Formula, Space group, System, Functional, Result, experiment
VWMoSi6, Fmm2, "(100) surface, 4.5 Å film", DFT-PBE, mean density of states in a window of roughly ±0.2 eV centred on E_F 0.660 states/eV per atom, -
TaWSi4, Cmmm, "(100) surface, 9.1 Å film", DFT-PBE, mean density of states in a window of roughly ±0.2 eV centred on E_F 0.516 states/eV per atom, -
Fe2PtNi, Pmmm, -, DFT-PBEsol, mean density of states in a window of roughly ±0.2 eV centred on E_F 0.625 states/eV per atom; Fermi velocity averaged over the Fermi surface 4.066 10⁵ m/s; degree of spin polarisation around E_F -41.98 %; maximum spin magnetic moment on a single atom 2.691 μB, -
Fe (elemental iron), -, "(001) film, about 10 Å thick, with Ru for the outermost Fe", DFT-PBEsol, mean density of states in a window of roughly ±0.2 eV centred on E_F 1.005 states/eV per atom; degree of spin polarisation around E_F 22.83 %; maximum spin magnetic moment on a single atom 2.508 μB, -
delta-AuSn, P6_3/mmc, -, DFT-r2SCAN, mean density of states in a window of roughly ±0.2 eV centred on E_F 0.315 states/eV per atom; Fermi velocity averaged over the Fermi surface 11.84 10⁵ m/s, -
TaWN2, Pmn21, "(100) surface, 9.2 Å film", DFT-r2SCAN, mean density of states in a window of roughly ±0.2 eV centred on E_F 0.377 states/eV per atom, -
HfOs, Pm-3m, "(110) surface, 9.1 Å film", DFT-PBEsol, mean density of states in a window of roughly ±0.2 eV centred on E_F 0.629 states/eV per atom, -
MoCo2B4, Immm, "(100) surface, 6.0 Å film", DFT (LDA), mean density of states in a window of roughly ±0.2 eV centred on E_F 0.479 states/eV per atom, -
ScZrGa2, Pmmm, "(110) surface plane, 9.6 Å film", DFT-PBEsol, mean density of states in a window of roughly ±0.2 eV centred on E_F 0.893 states/eV per atom, -
PtGe2 (platinum digermanide), Pnnm, -, PBEsol+SOC, mean density of states in a window of roughly ±0.2 eV centred on E_F 0.346 states/eV per atom, -
CoPd, C2/m, -, BLYP, mean density of states in a window of roughly ±0.2 eV centred on E_F 1.144 states/eV per atom; Fermi velocity averaged over the Fermi surface 2.734 10⁵ m/s; degree of spin polarisation around E_F -79.12 %; maximum spin magnetic moment on a single atom 1.848 μB, "CoPd (phase not stated): ordered moment 1.97 μB (for Co, neutron diffraction)"
MnPdTe2, P-3m1, "(11-20) surface plane, 6.2 Å film", DFT-PBEsol, mean density of states in a window of roughly ±0.2 eV centred on E_F 0.514 states/eV per atom; degree of spin polarisation around E_F 26.94 %; maximum spin magnetic moment on a single atom 3.487 μB, -
SrSi (strontium monosilicide), Cmcm, "(100) surface plane, 4.7 Å film", PBE+D4, mean density of states in a window of roughly ±0.2 eV centred on E_F 1.248 states/eV per atom, -
AgCuAl2, Imm2, "(100) surface, 8.7 Å film", DFT-PBE, mean density of states in a window of roughly ±0.2 eV centred on E_F 0.403 states/eV per atom, -
B2 ScAg, Pm-3m, "(110) surface, 12.0 Å film", revPBE, mean density of states in a window of roughly ±0.2 eV centred on E_F 0.980 states/eV per atom, -
NbW2, I4/mmm, "(001) surface plane, 14.5 Å film", DFT-PBE, mean density of states in a window of roughly ±0.2 eV centred on E_F 1.184 states/eV per atom, -